Calculated properties

At the r²SCAN level, interstitial O near the interface of SiO2 on Si0.75Ge0.25(110) strained to Si (0.3 Å into the amorphous SiO2 from interface 1, bonded to 2 Si at charge 0) (remark: one site in one model; shallow levels aren't counted; the defect moves or rebonds away from this site) shows a charge state stable throughout the band gap of Si0.75Ge0.25 of 0.00 e.